V2CdCl6 [C2/m], atomically thin sheet, 1L by HISS (remark: not the ground state) -> E_vac − E_VBM 7.39 eV
GaAl4P4As (100) surface [Imm2], 7.8 Å thick by LDA -> E_vac − E_VBM 5.77 eV
Al6PAs5 (100) surface [C2], 17.9 Å thick by PBEsol -> E_vac − E_VBM 5.41 eV
PtSnS (100) surface [Pca21], 9.2 Å thick by r²SCAN (remark: doubtful: this method may have relaxed the cell to another structure than the given one) -> E_vac − E_VBM 4.80 eV